Calculations on FeCoTe2 in Imm2 (+2.4% biaxial strain in the (001) plane) with PET-OMat-S (machine-learned potential) yield a strain energy of 7.510 meV/atom and a mean in-plane normal stress in the tension-positive convention of 2.683 GPa.

With PET-OMat-S (machine-learned potential), we obtain for IrPt₂NiSi₄ in Pm (-1.5% biaxial strain in the (001) plane) a strain energy of 6.474 meV/atom and a mean in-plane normal stress in the tension-positive convention of -4.932 GPa.

Calculations on Ti₃W₉Al₄ in C2 (+1.6% biaxial strain in the (001) plane) with MACE-MPA-0 (machine-learned potential) yield a strain energy of 11.63 meV/atom and a mean in-plane normal stress in the tension-positive convention of 7.202 GPa.

Calculations on Ga₂SiTe in P3m1 (+2% biaxial strain in the (0001) plane) with PET-OMat-S+D3(BJ) (machine-learned potential) yield a strain energy of 7.804 meV/atom and a mean in-plane normal stress in the tension-positive convention of 2.404 GPa.

With MACE-MPA-0+D3(BJ) (machine-learned potential), we obtain for Ba₂In₂O₅ in Ima2 (+1.5% uniaxial strain along [001]) a strain energy of 1.368 meV/atom and a longitudinal stress in uniaxial tension (+) or compression (−) of 1.671 GPa.

With GFN1-xTB (tight binding), we obtain for W6Mo in Fmmm (+1% biaxial strain in the (010) plane) a strain energy of 4.715 meV/atom and a mean in-plane normal stress in the tension-positive convention of 4.313 GPa.

Calculations on InGa₂N₃ in Cm (+2% biaxial strain in the (100) plane, other dimensions held) with SevenNet-0 (machine-learned potential) yield a strain energy of 11.14 meV/atom and a mean in-plane normal stress in the tension-positive convention of 6.509 GPa.

With SevenNet-0 (machine-learned potential), we obtain for WGeSi in Cm (+3% uniaxial strain along [010]) a strain energy of 7.145 meV/atom and a longitudinal stress in uniaxial tension (+) or compression (−) of 5.316 GPa.

With PET-MAD-S 1.6 (machine-learned potential), we obtain for ordered In₀.₄Ga₀.₆Sb in Imm2 (-1.2% uniaxial strain along [100]) a strain energy of 0.875 meV/atom and a longitudinal stress in uniaxial tension (+) or compression (−) of -0.766 GPa.

Calculations on a sheet of Ge2CO2 (+1.5% biaxial strain in its plane) with PBE+D3(BJ) yield a strain energy of 4.645 meV/atom and a mean in-plane 2D stress (positive = tensile) of 2.548 N/m.

Calculations on TiW in Pm3̄m (+2.4% uniaxial strain along [111], other dimensions held) with SevenNet-0 (machine-learned potential) yield a strain energy of 6.582 meV/atom and a longitudinal stress in uniaxial tension (+) or compression (−) of 5.029 GPa.

Calculations on Li₂SnMoO₆ in R3̄ (-3% biaxial strain in the (0001) plane) with PET-OMAD-S (machine-learned potential) yield a strain energy of 12.65 meV/atom and a mean in-plane normal stress in the tension-positive convention of -6.624 GPa.

Calculations on SnGe₂SiO₈ in P1̄ (-1% biaxial strain in the (001) plane) with GGA-PBEsol yield a strain energy of 2.507 meV/atom and a mean in-plane normal stress in the tension-positive convention of -4.239 GPa.

With CHGNet 0.3.0+D3(BJ) (machine-learned potential), we obtain for BaSrHf₂O₆ in P4/mmm (+1% uniaxial strain along [001], other dimensions held) a strain energy of 1.289 meV/atom and a longitudinal stress in uniaxial tension (+) or compression (−) of 2.942 GPa.

With PBE+D3, we obtain for PbZn3Se2Te2 in Cm (-1.2% biaxial strain in the (010) plane) a strain energy of 1.163 meV/atom and a mean in-plane normal stress in the tension-positive convention of -0.555 GPa.

Calculations on WMo3S8 in P-6m2 (+2% biaxial strain in the (0001) plane) with GFN1-xTB (tight binding) (remark: doubtful: it relaxed to a cell whose proportions differ from the given one's by over 8%) yield a strain energy of 8.537 meV/atom and a mean in-plane normal stress in the tension-positive convention of 3.763 GPa.

With EAM (force field), we obtain for Fe2CoPd2Ni3 in C2/m (+1.6% biaxial strain in the (010) plane, other dimensions held) a strain energy of 6.563 meV/atom and a mean in-plane normal stress in the tension-positive convention of 5.147 GPa.

Calculations on AgSeVO₅ in Pbcm (-1.5% biaxial strain in the (100) plane) with MACE-MPA-0 (machine-learned potential) yield a strain energy of 2.087 meV/atom and a mean in-plane normal stress in the tension-positive convention of -0.561 GPa.

Calculations on NiAl7 in P-6m2 (+0.75% biaxial strain in the (0001) plane) with EAM (force field) yield a strain energy of 0.781 meV/atom and a mean in-plane normal stress in the tension-positive convention of 1.025 GPa.

Calculations on Ca₃WO₆ in R3̄ (+1% biaxial strain in the (0001) plane) with CHGNet 0.3.0 (machine-learned potential) yield a strain energy of 1.105 meV/atom and a mean in-plane normal stress in the tension-positive convention of 1.231 GPa.

Calculations on ordered WSe₁.₂₅S₀.₇₅ in Cm (-1.2% biaxial strain in the (100) plane) with GFN1-xTB (tight binding) yield a strain energy of 3.653 meV/atom and a mean in-plane normal stress in the tension-positive convention of -2.731 GPa.

Calculations on ordered Ge₀.₇₅Si₁.₂₅C in Pm (+2.4% biaxial strain in the (100) plane, other dimensions held) with GGA-PBE (remark: doubtful) yield a strain energy of 11.09 meV/atom.

Calculations on ordered Hf₀.₂₅Zr₀.₇₅O₂ in Pmm2 (+3% biaxial strain in the (010) plane, other dimensions held) with GGA-PBEsol yield a strain energy of 24.02 meV/atom and a mean in-plane normal stress in the tension-positive convention of 10.39 GPa.

Calculations on Hf5C4N in R-3m (+2.4% biaxial strain in the (0001) plane) with MACE-MPA-0 (machine-learned potential) yield a strain energy of 25.82 meV/atom and a mean in-plane normal stress in the tension-positive convention of 13.14 GPa.